Within AM05, Ag substituting for Ti in L12 TiIr3 [Pm-3m] (1 in 8) (remark: doubtful: it includes the strain energy of another functional's geometry) is found to have an energy of substitution of 4.90 eV.
The (101) surface plane of W2Co [I4/mcm, tetragonal] (9.2 Å thick film) was studied in r2SCAN, where its work function φ equals 4.72 eV.
The (110) surface plane of TaNiAl2 [P4/mmm, tetragonal] (4.0 Å thick film) was studied in vdW-DF-C09 (remark: doubtful: it includes the strain energy of another functional's geometry), where its surface formation energy equals 2.29 J/m^2.
BaMg2PNO8 [P3, trigonal] was studied in HSE06+BSE, where its Eb (lowest direct exciton) equals 1.149 eV and its index of refraction n at a wavelength of 589 nm accounting for electron-hole attraction equals 1.665.
The Ag_Pt defect (12-fold site) in TiPt2CuAl2 [P2/m, monoclinic] (substituted fraction x = 1/12) was studied in PBEsol, where its N(E) within ~0.4 eV of EF equals 0.471 states/eV per atom.
Within HSE06, Hg3Zn4Te7 [P1, triclinic] is found to have a calculated width of the largest electronic gap close to EF of 1.030 eV and a calculated energy of the lowest unoccupied state relative to the highest occupied state of 1.030 eV.
Within HSE06@PBE, a slab model of the (001) surface of KHgSe (~7 Å thick, indexed on the ordered crystal's axes, outermost K replaced by Tl) is found to have an electron affinity (EA) of 3.53 eV.
Within LDA, the V_Si^0 defect (site 2 of 3) in Ca2TaPt3Si4 [P-4m2, tetragonal] (periodic cell with 40 atoms) is found to have a N(E) within ~0.4 eV of EF of 0.474 states/eV per atom.
Within PBEsol, the Bi_Mn defect in Sc2Mn2O7 [Fd-3m, cubic] (substituted fraction x = 1/8) (remark: doubtful) is found to have a calculated width of the largest electronic gap close to EF of 0.286 eV.
Zr2TiTe6 [C2/m, monoclinic] was studied in LDA (remark: doubtful: it includes the strain energy of another functional's geometry), where its ΔHf equals -0.80 eV atom⁻¹.
Within HSE03, a slab model of the (001) surface of SrPd4Bi2 (~11 Å thick, indexed on the ordered crystal's axes, outermost Bi replaced by Sn) is found to have a N(E) within ~0.2 eV of EF of 0.460 states/eV per atom.
Within HSE06, the Ge_As defect in Cu9SbAs2S12 [I-42m, tetragonal] (substituted fraction x = 1/4) is found to have a N(E) within ~0.4 eV of EF of 0.234 states/eV per atom.
Within PBEsol, the In_Sn defect in SnSi2As4 [P-42m, tetragonal] (substituted fraction x = 1/4) is found to have an energy of substitution of 0.16 eV.
The (110) surface plane of Sc4AsSe4 [I4/m, tetragonal] (6.0 Å thick film) was studied in PBEsol, where its N(E) within ~0.2 eV of EF equals 0.609 states/eV per atom.
Within HSE06, the O_i^0 defect in NaCuS [P63/mmc, hexagonal] (periodic cell with 24 atoms) is found to have a calculated width of the largest electronic gap close to EF of 1.588 eV and a calculated energy of the lowest unoccupied state relative to the highest occupied state of 1.588 eV.
Within HSE06, Cd2HgTe3 [Pmn21, orthorhombic] is found to have a calculated bandgap of 0.85 eV.
The (110) surface plane of Ca5Ga [P4/mmm, tetragonal] (7.9 Å thick film) was studied in PBEsol, where its surface formation energy equals 0.57 J/m^2.
Within r2SCAN+SOC, the V_Cu^0 defect in La2AuCu2 [P4/mbm, tetragonal] (30-atom simulation cell, with respect to the elemental phases) (remark: doubtful: it includes the strain energy of another functional's geometry) is found to have an E_form of 0.13 eV.
The (100) surface of Sr5S4Se [C2/m] (6.1 Å film) was studied in HSE06, where its surface formation energy equals 1.19 J/m^2.
Within SevenNet-l3i5 (machine-learned potential), the (100) surface plane of Cs2OsCl5Br [I4mm, tetragonal] (14.6 Å thick film) is found to have a surface formation energy of 0.06 J/m^2.
Within r2SCAN, BaMnWO6 [P312, trigonal] is found to have a directionally averaged hole effective mass (harmonic mean) of 1.933 mₑ and a largest on-site spin moment of 2.652 Bohr magnetons.
Within PBEsol+DMFT, the (010) surface of ScTi2N2 [Immm] (4.1 Å film) is found to have a largest screened d-shell local moment in the paramagnetic phase of 0.167 Bohr magnetons, a maximum short-time (τ = 0) d-shell moment of 1.493 Bohr magnetons and a ratio of the quasiparticle effective mass to the band mass of 1.207.
The Ag_Mg defect in MgCdZnO3 [C2/m, monoclinic] (substituted fraction x = 1/6) was studied in vdW-DF-C09, where its total magnetization of the cell equals 1 Bohr magnetons and its largest on-site spin moment equals 0.375 Bohr magnetons.
Within LDA, the Ca_Na defect (site 1 of 2) in sodium tetrathiotantalate (Na3TaS4) [I-42m, tetragonal] (substituted fraction x = 1/15) (remark: doubtful) is found to have a total magnetization of the cell of 0.000 Bohr magnetons and a largest on-site spin moment of 0.000 Bohr magnetons.